DFT results

transition-state theory on optB88-vdW//r2SCAN+rVV10 predicts that the reaction Ru(tmm)(CO)3 → Ru(tmm)(CO)2* + CO* (Ru(tmm)(CO)3 = tricarbonyl(trimethylenemethane)ruthenium) at a full inhibitor layer of octylphosphonic acid (bound by OctPO3H2 → PC8H18O3* + ½ H2; 5.0 per nm²), less one molecule per cell, on bare (100) face of TiN (1.78 nm² supercell, gas pressure 10 Pa) (remark: not checked against measurements; from a constrained structure, not a true saddle; with estimated vibrations) has a log10 of the reaction probability per collision (250 °C) of -34.2.